Computed values

## AuTaO4 (space group #13)
DFT-r2SCAN results
formation energy: -1.77 eV atom⁻¹

## NbAsO4 (space group P21/c), no spin
r²SCAN+rVV10 results
formation energy: -2.23 eV atom⁻¹

## cesium auride (CsAu) (space group #198)
DFT-r2SCAN results
formation energy: -0.30 eV atom⁻¹

## ScIrS3 (space group #148)
r²SCAN+rVV10 results
formation energy: -1.25 eV atom⁻¹

## MnFe3In4O12 (space group #15)
r²SCAN+U+rVV10 results
formation energy: -1.81 eV atom⁻¹

## Ba2Sr3(BO3)3Br (space group #20)
DFT-r2SCAN results
formation energy: -3.03 eV atom⁻¹

## HfSn3O5 (space group #14)
r²SCAN+rVV10 results
formation energy: -2.23 eV atom⁻¹

## YCo3Ag3 (space group #63)
DFT-r2SCAN results
formation energy: -0.08 eV atom⁻¹

## Hf6O12(O2) (space group #2)
r²SCAN+rVV10 results
formation energy: -3.42 eV atom⁻¹

## CoNi2B3 (space group #63)
DFT-r2SCAN results
formation energy: -0.26 eV atom⁻¹

## LuGaO (space group Pc)
DFT-r2SCAN results
formation energy: -2.29 eV atom⁻¹

## SrMgFe4O8 (space group P63/mcm)
DFT-HSE06 results
formation energy: -2.08 eV atom⁻¹

## In2V2Te5 (space group Cmcm)
r²SCAN+rVV10 results
formation energy: -0.44 eV atom⁻¹

## nickel stannate (NiSnO3) (space group #161)
r²SCAN+U results
formation energy: -1.65 eV atom⁻¹

## Mn2BiTe (space group #62)
DFT-r2SCAN results
formation energy: -0.22 eV atom⁻¹

## Ba3HfO5 (space group #12)
DFT-r2SCAN results
formation energy: -3.10 eV atom⁻¹